DFT results

| compound | system | method | Wiberg bond order from Ga to the ligand's sulfuryl O | lowest Ga–H2O bond order (Wiberg) | highest Wiberg bond index (WBI) between Ga and a coordinated water molecule |
|---|---|---|---|---|---|
| Ga(H2NSO3)(H2O)5²⁺ (aq) | octahedral, singlet, ligand bound by 1 sulfuryl O; ligand, in any protonation state: sulfamate | ωB97M-V/SMD//B3LYP-D4 with no outer waters | 0.46 | 0.40 | 0.41 |